formula  symmetry  case  theory  remark  result
Hf3Pt2NiSi3  P3m1  -  r2SCAN  -  hole effective mass (harmonic mean over directions) 0.542 m_e; Voigt–Reuss–Hill shear modulus 79.14 GPa; E_Hill 205.8 GPa; single-crystal elastic constant C11 280.2 GPa; single-crystal elastic constant C12 122.1 GPa
La3Pd2  I4/mmm  -  HSE06  doubtful: it relaxed to a cell whose proportions differ from the given one's by over 8%  atomic volume 28 Å³/atom
silver oxide  No. 166  under biaxial strain of +1.2% in the (0001) plane  r2SCAN  -  relative change in the (0001) interplanar spacing -1.354 %
VMo2Mn6Si3  C2/m  -  r2SCAN  -  atomic volume 12 Å³/atom
BaIO₆Rh  No. 149  under 5 GPa pressure  HSE06  doubtful: two programs disagree under PBEsol  theoretical VBM–CBM gap 3.9 eV
Se₈SnTa₂Zr  No. 10  uniaxially strained by +2% along [010], zero transverse strain  r²SCAN+rVV10  -  theoretical VBM–CBM gap 0.0 eV
CuLa₂N₃  No. 71  -  HSE06  -  maximum atom-resolved spin moment 0.106 Bohr magnetons
Al₅In₂P₅Sb₂  No. 160  -  HSE06  -  lattice constant a 4.092 Å; lattice parameter c 70.42 Å; crystal density 3.721 g/cc; average nearest-neighbor distance 2.461 Å; distance from phosphorus to the closest atom in its first coordination shell 2.354 Å; longest P–neighbour distance in the first coordination sphere 2.563 Å
Au₆La₂Tl  No. 164  -  PBEsol  -  frequency of the lowest Γ-point optical mode (negative values denote imaginary frequencies) 17.32 cm-1
Cd₃MgS₂Se₂  No. 160  under biaxial strain of +2% in the (0001) plane  TPSSh  -  theoretical minimum direct band gap 1.174 eV
Se₆Te₄Zr₅  No. 164  -  rVV10  -  frequency of the lowest Γ-point optical mode (negative values denote imaginary frequencies) 13.03 cm-1
MoRh  No. 38  -  MACE-MPA-0 (machine-learned potential)  -  atomic volume 15 Å³/atom
V2Ni12Si7  P-3  -  r2SCAN  -  atomic volume 12 Å³/atom
C₃MoTaTi₂  No. 2  under biaxial strain of +1% in the (010) plane  PBEsol  -  theoretical VBM–CBM gap 0.0 eV
AlAuNd  No. 189  -  PET-OMat-S (machine-learned potential)  -  frequency of the lowest Γ-point optical mode (negative values denote imaginary frequencies) 53.86 cm-1
LaNiO₃  No. 167  -  vdW-DF3-opt1  -  average DOS within approximately ±0.2 eV of the Fermi level 0.410 states/eV per atom